Calculated properties

TiSi2 [Fddd], Mn on Si's site, with a the shortest axis and c the longest by PBEsol (remark: not checked against measurements) -> E_f − E_f,min for Mn sites, Ti-rich limit bounded by zero native defect formation energy 0.00 eV, E_f − E_f,min for Mn sites, Si-rich limit bounded by zero native defect formation energy 4.99 eV, E_f − E_f,min for Mn sites at mid-range chemical potentials 2.34 eV
molybdenum disilicide [#139], Mn atom occupying a Si lattice site by r2SCAN (remark: not checked against measurements) -> E_f − E_f,min for Mn sites, Mo-rich limit bounded by zero native defect formation energy 0.00 eV, E_f − E_f,min for Mn sites, Si-rich limit bounded by zero native defect formation energy 5.26 eV, E_f − E_f,min for Mn sites at mid-range chemical potentials 0.83 eV